Computed values

HISS run on Si_2O≡Si dangling bond near the Si(001)/HfSiO4 interface, 0.6 Å into the Si from interface 2, the lower (001) face of Si against HfSiO4, total charge 0, reaction: Si• + HCl → Si-Cl + H (remark: one path at one site in one model; the released atom ends up bonded, not free; an end point may not be fully relaxed; the path dips below its end; not checked against measurements) finished: energy of the final state relative to the neutral dangling bond alone and HCl in the gas = 0.55 eV
HSE06 run on Ge_2O≡Ge dangling bond near the Ge(001)/SiO2 interface, 0.6 Å into the Ge from interface 1, total charge 0, reaction: Ge• + HCl → Ge-Cl + H (remark: one path at one site in one model; the released atom ends up bonded, not free; an end point may not be fully relaxed; may include a change elsewhere in the stack; not checked against measurements) finished: energy of the final state relative to the neutral dangling bond alone and HCl in the gas = 1.32 eV